Simulation summary

Compound; Symmetry; System; Method; Remark; Result; experiment
CaMnFeP2; #119; -; PBE; -; "density of states within about 0.2 eV of the Fermi energy 0.706 states/eV per atom; spin polarization ratio near the Fermi energy -47.27 %; largest local magnetic moment (spin contribution) 0.911 μ_B"; -
B2 CoGa; -; -; PBE; -; "density of states within about 0.2 eV of the Fermi energy 0.625 states/eV per atom; mean carrier speed at the Fermi energy 2.517 10⁵ m/s; Drude ħω_p (rms average over x, y and z) 4.092 eV; bulk resistivity × MFP, directional mean 14.28 10⁻¹⁶ Ω m²"; -
ordered Sn0.4Si0.6; #44; +0.75% shear deformation between [100] and [001]; PBE+D3(BJ); -; density of states within about 0.2 eV of the Fermi energy 0.063 states/eV per atom; -
Fe2O3; #167; biaxially strained by -1.5% in the (0001) plane; PBEsol; -; "density of states within about 0.2 eV of the Fermi energy 0.782 states/eV per atom; spin polarization ratio near the Fermi energy -98.32 %; largest local magnetic moment (spin contribution) 0.937 μ_B; mean in-plane stress σ∥ (positive = tensile) -5.014 GPa"; unstrained Fe2O3 (α, R-3c): ordered moment = 4.9 μB (for Fe, 4.2 K)
InGaNSb; #6; -; PBE+D4; -; density of states within about 0.2 eV of the Fermi energy 0.237 states/eV per atom; -
TaTi3C4; #215; -; PBEsol; -; density of states within about 0.2 eV of the Fermi energy 0.363 states/eV per atom; -
rock-salt InTe; -; at a pressure of 4 GPa; r2SCAN; -; density of states within about 0.2 eV of the Fermi energy 0.417 states/eV per atom; -
ordered Si0.5Ge0.5; #194; -; r2SCAN; -; "density of states within about 0.2 eV of the Fermi energy 0.342 states/eV per atom; mean carrier speed at the Fermi energy 11.62 10⁵ m/s; G_Hill 33.31 GPa; Hill Young's modulus EH 87.86 GPa; total energy with respect to the Imm2 structure 459.4 meV/atom; Hill-averaged Poisson ratio 0.319"; -
SnCuPF; P4/mmm; -; PBEsol; -; "density of states within about 0.2 eV of the Fermi energy 0.134 states/eV per atom; G_Hill 37.81 GPa; Hill Young's modulus EH 98.10 GPa; second-order elastic constant C11 107.0 GPa; second-order elastic constant C12 50.00 GPa; second-order elastic constant C13 38.47 GPa"; -
AgIn3; #71; -; LDA; -; density of states within about 0.2 eV of the Fermi energy 0.377 states/eV per atom; -
ZrSiGe; #22; -; LDA; -; density of states within about 0.2 eV of the Fermi energy 0.350 states/eV per atom; -
AgCuIn; #156; -; PBE; -; density of states within about 0.2 eV of the Fermi energy 0.276 states/eV per atom; -
HfSi; #65; at the lattice parameters of TiSi; PBE; doubtful; density of states within about 0.2 eV of the Fermi energy 0.325 states/eV per atom; -
AuInClBr; #38; -; LDA; doubtful; density of states within about 0.2 eV of the Fermi energy 0.114 states/eV per atom; -
ZnB4Ge; #47; -; r2SCAN; -; density of states within about 0.2 eV of the Fermi energy 0.200 states/eV per atom; -
NbWMoSi6; #42; -; PBE; -; density of states within about 0.2 eV of the Fermi energy 0.290 states/eV per atom; -